{"formula": "hydroxylated monoclinic HfO2(-111) slab carrying 2.3 bridging and 2.3 terminal OH groups per square nanometer", "case": "band of the bend of OH bonded to two Hf (the highest in wavenumber of 4 such; one mode per cell) at the reacting site after the step O-H* + SiCl4 → O-SiCl3* + HCl, slab model with a cell area of 1.3 nm²", "xc": "rev-vdW-DF2", "remark": "not checked against measurements; the product may have lower forms", "IR intensity per cell with the field normal to the surface [km/mol]": 2.3}
{"formula": "2H-tungsten(IV) selenide", "case": "H in an interstitial position paired with substitutional Cl on the Se site, 2H polytype, at the measured lattice, charge -1, Cs symmetry, local vibrational mode: the 2nd highest of 3", "xc": "DFT-r2SCAN", "harmonic wavenumber [cm⁻¹]": 1281, "ω_harm (defect H → D) [cm⁻¹]": 910}